bilayer WS2 (0° twist, sliding from AbA BcB to AbA CaC), under 0.5 GPa of vertical compressive stress, atomic planes lettered upward, capitals mark anions | optB86b-vdW (remark: not checked against measurements; sensitive to the choice of valence shells) | sliding barrier: 17.53 meV per unit cell | sliding barrier per area: 2.016 meV/Å² | peak interlayer shear stress: 557 MPa
RhSiY in Pnma, No. 62, DFT-r2SCAN optimised structure, b_0 < a_0 < c_0 | PBEsol + Boltzmann transport with a constant mean free path (remark: not checked against measurements) | transverse orbital magnetoresistance Δρ/ρ (averaged over three axes, with field times mean free path at 100 T nm): 0.63 % | transverse orbital magnetoresistance Δρ/ρ (averaged over three axes, with field times mean free path at 1000 T nm): 22 % | longitudinal orbital magnetoresistance Δρ/ρ (averaged over three axes, with field times mean free path at 100 T nm): 0.34 % | longitudinal orbital magnetoresistance Δρ/ρ (averaged over three axes, with field times mean free path at 1000 T nm): 11 %
gaseous Os(OH)4, name: tetrahydroxoosmium | binary-encounter-Bethe (BEB) theory on Hartree-Fock orbitals with an ωB97M-V threshold (remark: not checked against measurements; its ionization threshold is unsure; Hartree-Fock's electronic state may differ from DFT's; a ground state's spin is unsure) | peak total electron-impact ionization cross section: 11.4 Å² | electron energy at the peak of the ionization cross section: 94 eV
Cl substituting for Ti at the coincidence interface of C54 TiSi2(001) with two sheets of graphene, substituting for Ti 0.6 Å from the interface plane, one solute atom per 0.59 nm², matched at 1:4 surface cells, rotated by 0.1°, graphene strained by -2.8% and -3.4%, with a the shortest axis and c the longest | r2SCAN+rVV10 (remark: not checked against measurements; an idealized interface, with no sites tried inside the graphene; the solute relaxes over 1 Å off that site) | segregation energy from a substitutional site in bulk TiSi2 (negative if bound): -4.23 eV
SiO2 on (1-100)-oriented GaN, Ga atom (bonded to 4 N at 1.94 to 1.98 Å; 1.6 Å into the GaN from the interface) in a stack | PBEsol ΔSCF on HSE06 geometries (remark: atoms' shifts narrowly missed their lab check; one small model of the interface) | core-level Ga 2p binding-energy shift (relative to the mean line inside the GaN): 0.41 eV | initial-state part of the Ga 2p shift (relative to the mean line inside the GaN): 0.26 eV | final-state (screening) part of the Ga 2p shift (relative to the mean line inside the GaN): 0.15 eV
clean TiN(100), tricarbonyl(1,3-cyclohexadiene)ruthenium adsorbed on a full inhibitor layer of butanethiol (bound by BuSH → C4H9S* + ½ H2; 5.6 per nm²), in-plane cell area 1.78 nm², pressure of the gas 10 Pa | transition-state theory on r2SCAN+rVV10 (remark: not checked against measurements; its electronic state is in doubt; the reference layer relaxed to a lower form; with estimated vibrations) | log10 of the equilibrium fractional coverage by the intact molecule, ignoring reactions (250 °C): -11.0
polar orthorhombic (Pca21) Hf0.5Zr0.5O2 with Ce on 6.25% of the cation sites, (001) film at 0% biaxial strain, one quasi-random Hf15Zr15Ce2O64 cell | r2SCAN+rVV10 (remark: not checked against measurements) | calculated band gap (counting any defect levels): 2.37 eV
monoclinic ZrO2 (P21/c) alloyed with Gd and Nb at 3.12% and 3.12% of the metal sites, respectively, zero pressure, one Zr30GdNbO64 SQS | r2SCAN | mean static permittivity (at fixed strain): 20.6 | lowest principal static permittivity (at fixed strain): 16.8 | middle principal static permittivity (at fixed strain): 21.6 | highest principal static permittivity (at fixed strain): 23.4